Simulation summary

MS0 run on CrIr2Rh (I-4m2) (remark: doubtful: it includes the strain energy of another functional's geometry) finished: E_form = -0.14 eV/atom
r²SCAN run on ScZrTiAl (P4/nmm) finished: E_form = -0.25 eV/atom
HSE06 run on Sr5N2S2 (C2/m) finished: E_form = -1.24 eV/atom
HSE06 run on La5Se4S (I4/mmm) (remark: doubtful: it includes the strain energy of another functional's geometry) finished: E_form = -2.23 eV/atom
PBEsol run on Cs2Br2ClF3 (P3m1) finished: E_form = -1.69 eV/atom
MACE-MPA-0 (machine-learned potential) run on CrTiHfN3 (P3m1) (remark: not the ground state) finished: E_form = -1.34 eV/atom
r2SCAN+rVV10 run on Ni3InAl2 (P4/mmm) (remark: doubtful: it includes the strain energy of another functional's geometry) finished: E_form = -0.49 eV/atom
PET-OMAD-S (machine-learned potential) run on Ba3Hg2P4 (C2/m) finished: E_form = -0.77 eV/atom
PBEsol run on Ba2Mg2AsPO (Cmcm) finished: E_form = -1.45 eV/atom
SevenNet-l3i5 (machine-learned potential) run on Ni5AgAu2In16 (I222) finished: E_form = -0.13 eV/atom
r2SCAN+rVV10 run on Ta6CrRu (I4/mmm) finished: E_form = -0.14 eV/atom
r²SCAN run on Fe5Si3 (Im-3m) finished: E_form = -0.17 eV/atom [experiment: Fe5Si3 (P63/mcm): formation enthalpy -244.8 kJ/mol, or -0.3171 eV/atom]
r2SCAN+D3(BJ) run on Sc2PdSi2 (P4/mbm) finished: E_form = -1.00 eV/atom
TM run on MnCdAl4O8 (F-43m) finished: E_form = -2.59 eV/atom
r2SCAN+SOC run on Ta3NbC2N2 (P-6m2) (remark: doubtful: it includes the strain energy of another functional's geometry) finished: E_form = -0.82 eV/atom
r2SCAN+D3(BJ)-ATM run on Hf3Ti2Se10 (C2/m), sheet, 1 layer (remark: doubtful: it includes the strain energy of another functional's geometry) finished: E_form = -1.37 eV/atom
LDA run on tin telluride (Pnma) (remark: doubtful: it includes the strain energy of another functional's geometry) finished: E_form = -0.23 eV/atom [experiment: SnTe (Fm-3m): formation enthalpy -59.4 kJ/mol, or -0.308 eV/atom]
r²SCAN run on GeBiTe3 (C2/m) (remark: doubtful: it includes the strain energy of another functional's geometry) finished: E_form = -0.07 eV/atom
PBEsol run on AgCuIn2Te4 (I-42m) finished: E_form = -0.22 eV/atom
SevenNet-0 (machine-learned potential) run on Ti6Rh7Al16 (Fm-3m) finished: E_form = -0.78 eV/atom
PBEsol run on PdPt4Te (Cm) finished: E_form = -0.04 eV/atom
r2SCAN+SOC run on La3In2Ga2 (C2/m) (remark: doubtful: it includes the strain energy of another functional's geometry) finished: E_form = -0.69 eV/atom
N12 run on Cd3SnSe4 (I-42m) (remark: doubtful: it includes the strain energy of another functional's geometry) finished: E_form = -0.42 eV/atom
PET-OMat-S (machine-learned potential) run on Hf2Au2In (P42/mnm) finished: E_form = -0.47 eV/atom